Computed values

Compound & Symmetry & System & Functional & Remark & Strongest Raman line between 120 and 400 cm⁻¹ [cm⁻¹] \\
\hline
Rb3TaS4 & Pnma & window: 120 400 & r²SCAN+rVV10 & with a line 93% as strong at 177 cm⁻¹ & 185 \\
LiI·H2O & Pmma & - & r²SCAN+rVV10 & with a line 91% as strong at 202 cm⁻¹ & 253 \\
β-aluminum titanate & #63 & - & r²SCAN+rVV10 & with a line 100% as strong at 188 cm⁻¹ & 321 \\
CsRbC2 & Pnma & - & r2SCAN meta-GGA & with a line 83% as strong at 163 cm⁻¹ & 154 \\